First-principles data

According to harmonic transition-state theory on r2SCAN+rVV10//rev-vdW-DF2, the decomposition of surface-bound MoOCl3 to surface-bound MoOCl2 and Cl on Mo(110) with 14.3 coadsorbed Al atoms per nm² (1.12 nm² surface supercell) (remark: the same calculation in rev-vdW-DF2 missed its lab check on clean surfaces' barriers; may be too fast, as any rise to the separated fragments isn't counted) has a log10 of the reaction probability per incident gas molecule at 300 °C of 0.0.